compound, symmetry, system, theory, result
SiCoGe, Pnma, uniaxial strain ε = -2% along [010], N12, volume per atom 13.3 Å^3/atom
SnSi4O9, C2, -, PBEsol, static relative permittivity 15.3